{"formula": "MgPd9Zn2", "sg": "P4/mmm", "xc": "DFT-PBEsol", "electronic density of states near the Fermi level (within about 0.4 eV) [states/eV per atom]": 0.856}
{"formula": "AuPd2Si4", "sg": "R-3m", "case": "neutral Pd_Si (6-fold site), 28 atoms per supercell", "xc": "DFT-r2SCAN", "electronic density of states near the Fermi level (within about 0.4 eV) [states/eV per atom]": 0.329}